1. luzonite AlGa3As4 [P-43m, no. 215], Cd-for-Ga substitution, ordered phase of the alloy: HSE06 shortest Cd–As separation, defect charge -1 2.58 angstrom, off-centre displacement of the Cd atom at charge -1 0.01 angstrom